First-principles data

Formula & Symmetry & System & Method & Remark & Result \\
\hline
CsBrF2 & R-3m & -1.5% biaxial strain in the (0001) plane & vdW-DF-C09 & - & calculated min. direct gap 2.891 eV \\
GaScAl3N5 & P1, triclinic & - & GGA-PBEsol & - & GH 84.93 GPa; isotropic Young's modulus in the Voigt–Reuss–Hill (VRH) scheme 220.9 GPa; max. Γ phonon freq. (computed cell) 689.2 cm⁻¹; ΔE_mix vs. I-4 GaAl4N5 and I-4 GaSc4N5 33.53 meV per atom; Voigt-Reuss-Hill Poisson ratio ν_VRH 0.300; longitudinal acoustic velocity (polycrystalline average) 8.751 km/s \\
FeSi-type RuGe & - & under uniaxial strain of -0.5% in the [110] direction & SevenNet-0 (machine-learned potential) & - & lowest zone-centre optic mode frequency (negative when imaginary) 65.26 cm⁻¹ \\
Sn6SiO8 & F-43m & - & GGA-PBEsol & - & electron band mass 0.45 mₑ \\
YScSi & P4/nmm, tetragonal & - & HSEsol & - & atomic volume 22.3 Å³ per atom \\
HfAlC2 & P4/mmm, tetragonal & under uniaxial strain of -2.4% in the [001] direction & PET-MAD-S 1.6 (machine-learned potential) & - & atomic volume 11.1 Å³ per atom \\
SrAu2Zn2 & Fmmm, orthorhombic & - & GGA-PBEsol & - & atomic volume 20.8 Å³ per atom \\
Cd2Mg5O7 & R3m, rhombohedral & - & GGA-PBEsol & - & atomic volume 13.1 Å³ per atom \\
MgC2 & P42/mnm, tetragonal & - & HSE06 hybrid DFT & - & calculated min. direct gap 3.903 eV \\
CdY2Ag & P4/mmm, tetragonal & -1.2% (001) biaxial strain & r2SCAN meta-GGA & without LO-TO splitting & highest-frequency Γ mode without LO–TO splitting 144 cm⁻¹ \\
α-quartz GeO2 & P3121, trigonal & - & PET-OMAD-S (machine-learned potential) & - & lowest zone-centre optic mode frequency (negative when imaginary) 113.5 cm⁻¹ \\
LaRu2Si2N & I4/mmm & +3% uniaxial strain along [110] & GGA-PBEsol & - & calculated Eg 0.00 eV \\
K2Mg3SnP4 & C222, orthorhombic & - & GGA-PBEsol & - & electron band mass 0.29 mₑ \\
PbHg2SeTe2 & P3m1, trigonal & - & vdW-DF2 & - & ΔEf -0.08 eV per atom \\
CdCoNiPb & F-43m, cubic & - & r2SCAN-L & - & magnetic moment 0.38 μB/atom \\
In3Ga4Sb7 & R3m & - & GGA-PBEsol & - & atomic volume 31.1 Å³ per atom \\
VNbMo4 & P-3m1, trigonal & - & r2SCAN+rVV10 & doubtful & near-Fermi-level density of states (DOS, window half-width ≈ 0.2 eV) 0.483 states/eV per atom \\
Nb2Mo3 & I4/mmm, tetragonal & - & HSE06 hybrid DFT & without LO-TO splitting & highest-frequency Γ mode without LO–TO splitting 273 cm⁻¹ \\
Hf2S4Br3Cl & P1, triclinic & - & HSE06+D3(BJ) & - & ΔEf -1.52 eV per atom \\
LiScTe2 & R-3m, rhombohedral & - & DFT-LDA & - & atomic volume 24.0 Å³ per atom \\
YScZn6 & P4/mmm, tetragonal & - & r2SCAN meta-GGA & - & basal-plane resistivity due to electron-phonon scattering at 300 K 16.77 μΩ cm; ρc (phonon-limited, 300 K) 17.53 μΩ cm; λep 0.415; mean free path of electrons at 300 K 8.107 nm \\
BiPSe2I2 & Pm, monoclinic & - & DFT-LDA & - & ΔEf -0.37 eV per atom \\
WPtCd & P4/nmm, tetragonal & -1.5% (001) biaxial strain & HSE06 hybrid DFT & - & near-Fermi-level density of states (DOS, window half-width ≈ 0.2 eV) 0.306 states/eV per atom; strain energy per atom 10.82 meV per atom; average in-plane normal stress (+ tensile, − compressive) -7.106 GPa \\
InAlN2 & P3m1 & +0.75% uniaxial strain along [0001] & GGA-PBEsol & - & atomic volume 12.9 Å³ per atom \\